DFT results

The etch step (*Si)2SiCl2 + Cl(g) → (*Si)SiCl3 + *Si• (Cl• breaking the Si-Si back bond; once the site has reacted with 1 Cl2) on Si(111), with one Cl on each top Si atom (1.15 nm² cell) was studied in r2SCAN+rVV10 (remark: not checked against measurements; an adsorbed atom starts beneath the surface; includes the strain of a crowded layer; without the halogen atom's spin-orbit coupling), where its pre-reaction adsorption energy, negative for a bound state equals -0.31 eV.
The reaction O-Ta(NMe2)4* + H → O-Ta(NMe2)3(NMeCH2)* + H2 (hydrogen abstraction by a radical; following O-H* + Ta(NMe2)5 → O-Ta(NMe2)4* + HNMe2; the grafted Ta is bonded to one O of the surface) on hydroxylated (101) surface of α-cristobalite SiO$_2$, 4.9 OH nm⁻², all single silanols (1.63 nm² supercell) was studied in r2SCAN+rVV10 (remark: not checked against measurements), where its adsorption energy prior to reaction, negative for binding equals -0.08 eV, its energy of the separated products relative to the separated reactants equals -0.81 eV, its energy of reaction from isolated reactants to adsorbed products, before any product desorbs equals -0.84 eV and its desorption energy E$_{des}$ (gaseous product) equals 0.03 eV.
Within HSE06-D3(BJ)//r2SCAN+rVV10, the etch step (*Ge)2(*GeH)Si(OH) + HCl(g) → (*Ge)2(*GeH)SiCl + H2O(g) (HCl replacing OH) on (100) surface of Si$_{0.5}$Ge$_{0.5}$ whose dimers each carry OH on silicon and H on germanium, on alternate sides of the row (at the silicon atom that originally has one 1.66 Å Si-O bond and 2.39, 2.39 and 2.46 Å Si-Ge bonds, losing the 1.66 Å bond, 1.22 nm² per cell) (remark: not checked against measurements; one random arrangement of the alloy) is found to have a pre-reaction adsorption energy (negative = favorable) of -0.46 eV, a ΔE$_{rxn}$ with reactants and products at infinite separation of -0.30 eV, a ΔE$_{rxn}$ from isolated reactants to adsorbed products (before desorption) of -0.69 eV and a desorption energy E$_{des}$ of the volatile product of 0.39 eV.